We ran PBE on Na2H8AsPO10 (Pm) (remark: doubtful: it includes the strain energy of another functional's geometry) and found that its mixing energy relative to NaH4AsO5 and NaH4PO5 in the P21/m structure is 1.125 meV atom⁻¹.